Simulation summary

hexagonal Ru2YBa3O9 [P63/mmc] by r2SCAN → volume 14.6 Å³ per atom